1T-zirconium(IV) telluride, Ru replacing Zr, 1 out of 9 by PBEsol+DMFT => largest long-lived d-shell local moment in the paramagnetic state 0.260 μB, maximum instantaneous local moment of a d shell 1.450 μB